Crystal  System  Method  Remark  Quadrupole coupling C_Q of ¹⁷O [MHz]
low-density amorphous InGaZnO4 (5.24 g/cm³)  O atom (bonded to 1 Ga and 2 Zn at 1.82 to 1.88 Å), defect-free, quenched sample 1  r2SCAN with semicore states  such values missed their lab check; a learned potential made the glass  4.75